First-principles data

- ZrTi3N2 (Amm2), (010) surface, 3.5 Å film: MACE-MPA-0 (machine-learned potential) surface formation energy 1.99 J/m^2
- titanium gallium carbide Ti₆GaC (R-3), (11-20) face, 11.6 Å thick: PET-OMat-S (machine-learned potential) surface formation energy 1.82 J/m^2
- GdNbO₄ (gadolinium niobate) (P2/c), (001) face, 10.6 Å thick: MACE-MPA-0+D3(BJ) (machine-learned potential) (remark: doubtful) surface formation energy 1.20 J/m^2
- HfNb2TiO8 (Imm2), (010) surface, 10.1 Å film: PBEsol (remark: doubtful: a label or description may not fit the structure that was computed) surface formation energy 0.75 J/m^2